First-principles data

Mg2 S1 Se1 (R-3m, #166), under 10 GPa pressure
functional: RS-DDH
calculated minimum direct band gap: 4.257 eV

Cd2 Mg1 O7 Zn4 (Cm, #8), (001) biaxial strain, ε = +0.5%
functional: HSE06 hybrid DFT
calculated minimum direct band gap: 2.467 eV
strain energy per atom: 0.390 meV per atom
average in-plane stress (tensile positive): 1.158 GPa

Ca1 S5 Zn4 (I-4m2, #119)
functional: TASK
calculated minimum direct band gap: 3.755 eV

Sc1 Se2 Tl1 (P63/mmc, #194), cell parameters taken from YTlSe2
functional: HSE06 hybrid DFT
calculated minimum direct band gap: 2.112 eV